compound; case; theory; remark; result
hafnon (HfSiO₄); Be dopant on a Si site; DD-RSH-CAM; -; "transition level above valence band (0/-1) 2.57 eV; transition level below conduction band (0/-1) 6.33 eV; transition level above valence band (-1/-2) 3.05 eV; transition level below conduction band (-1/-2) 5.85 eV"
substrate-free 1L 2H-WSe₂ with one Nb adatom; -; r²SCAN+rVV10; "the same atoms are lower as another defect; such values missed their lab check"; "transition level above valence band (+2/+1) -0.39 eV; transition level below conduction band (+2/+1) 2.09 eV; transition level relative to the vacuum level (+2/+1) -5.73 eV; transition level above valence band (+1/0) 0.65 eV; transition level below conduction band (+1/0) 1.05 eV; transition level relative to the vacuum level (+1/0) -4.70 eV"